Compound  Space group  System  Functional  min. optical phonon freq. at Γ (imag. as negative) [1/cm]
NiHfSi  F-43m  -  PW91  233.3
theta-Al2O3  -  applied [001]–[010] shear of +2.25%  rigid-ion Morse (force field)  176.5
VWN2  P63/mmc  -  PET-OMat-S (machine-learned potential)  90.60
GeCoSi  F-43m  -  DFT-PBEsol  240.4
β-Si3N4  P63/m  -  DFT (r2SCAN)  185.3
TiCu  R-3m  -  PET-MAD-S 1.6 (machine-learned potential)  101.2
La2O2Se  P-3m1  -1% biaxial strain parallel to (0001)  PET-OMat-S (machine-learned potential)  98.26
ordered Sc0.5Al0.5N  R-3m  -  TPSS  218.5
ordered Sn0.25Ge0.375Si0.375  P3m1  at 2 GPa  DFT (LDA)  39.46
InGa3Te2Se2  P3m1  -2% uniaxial strain along [0001]  PBE+D3(BJ)  23.50
ordered Ge0.5Si0.5O2  I-4  -  PET-MAD-S 1.6 (machine-learned potential)  157.5
P  -  nanosheet, +1.6% uniaxial strain along the shortest lattice vector, other dimensions fixed  DFT-PBEsol  117.1